Calculated properties

wurtzite BeO (P63mc) (+1% isotropic strain within the (0001) plane) was studied in PBEsol, where its energy relative to the unstrained cell equals 2.039 meV/atom and its mean in-plane stress, positive in tension equals 5.061 GPa.